| Crystal | Space group | Case | Theory | Remark | Formation energy per atom [eV per atom] |
|---|---|---|---|---|---|
| monoclinic ZnMgGeO$_4$ | Cm, monoclinic | - | PBEsol | - | -1.9 |
| monoclinic intermetallic Zr$_2$In | C2/m, monoclinic | - | PET-MAD-S 1.6 (machine-learned potential) | - | -0.3 |
| tetragonal AgCd$_2$GaO$_4$ (silver cadmium gallium oxide) | I$\bar{4}$2m, tetragonal | - | r²SCAN | - | -1.3 |
| monoclinic SnHfS$_2$Te$_2$ | P2/m, monoclinic | - | HSE06+D3(BJ) | doubtful: it includes the strain energy of another functional's geometry | -0.8 |
| monoclinic Sb$_3$Se$_4$ | C2/m, monoclinic | sheet, 1L nanosheet | r²SCAN+D3(BJ) | - | -0.1 |
| N2SSeTeY4 | No. 8 | - | WC | - | -1.9 |
| monoclinic NbSe$_2$Br$_2$ | C2/m, monoclinic | sheet, 1L nanosheet | MS1 | doubtful: it includes the strain energy of another functional's geometry | -0.8 |
| orthorhombic Zr$_2$IClBr$_4$ | Amm2, orthorhombic | - | LDA | doubtful: it includes the strain energy of another functional's geometry | -1.7 |
| rhombohedral intermetallic Ga$_2$Al$_3$ | R$\bar{3}$m, rhombohedral | - | r²SCAN+SOC | doubtful: it includes the strain energy of another functional's geometry | 0.1 |
| hexagonal Zr$_6$ZnSb$_2$ (zirconium zinc antimonide) | P$\bar{6}$2m, hexagonal | - | HSE06 | doubtful: it includes the strain energy of another functional's geometry | -0.6 |
| monoclinic SnSi$_2$Ge$_3$ | C2/m, monoclinic | - | PBEsol | - | 0.1 |
| orthorhombic intermetallic La$_3$YBi$_4$ | Cmmm, orthorhombic | - | HSE06 | doubtful: it includes the strain energy of another functional's geometry | -1.3 |